| Crystal | Space group | Method | Energy of mixing from GaAl3O6 and GaIn3O6 in the Cm structure [meV/atom] |
|---|---|---|---|
| GaAl2InO6 | Cm | PBE | 75.16 |